compound & space group & case & functional & remark & result \\
\hline
infinite-layer CuCaO$_{2}$ & - & uniaxial strain ∥ [110]: -0.75% & GGA-PBEsol & - & volume per atom 11 Å³ per atom \\
Al$_{6}$PdLu$_{2}$ & P-3m1, #164 & - & HSE & doubtful: it includes the strain energy of another functional's geometry & formation energy per atom -0.6 eV/atom \\
ordered Sn$_{0.125}$Ge$_{0.875}$ & P3m1, #156 & - & AM05 & doubtful: it includes the strain energy of another functional's geometry & formation energy per atom 0.0 eV/atom \\
Pt$_{3}$CdO$_{6}$ & Cmmm, #65 & - & GGA-PBEsol & - & Debye temperature derived from elastic moduli 377.7 K \\
antifluorite Rh$_{2}$As & - & - & GGA-PBEsol & - & electrical resistivity at 300 K 4 μΩ cm \\
CuMoHf$_{2}$ & P4/mmm, #123 & in the unit cell of Hf$_{2}$MoPt & GGA-PBEsol & - & ρ$_{ph}$(300 K) in the ab plane 26.99 μΩ cm; e-ph resistivity at 300 K (I ∥ c) 25.80 μΩ cm; e-ph coupling constant 0.600; 300 K electron mean free path 3.850 nm \\
MoKCs$_{2}$Br$_{4}$F$_{2}$ & I4/mmm, #139 & - & HSE & doubtful: the cell and its end members may not have kept one structure & enthalpy of mixing ΔH$_{mix}$ from the Fm-3m end members Cs$_{2}$KMoBr$_{6}$ and Cs$_{2}$KMoF$_{6}$ 17.30 meV atom⁻¹ \\
GaAlSrGe$_{2}$ & I-4m2, #119 & - & PET-MAD-S 1.6 (machine-learned potential) & doubtful: it relaxed to a cell whose proportions differ from the given one's by over 8% & wavenumber of the lowest-lying optical phonon at the Brillouin zone centre (negative if imaginary) 74.45 cm-1 \\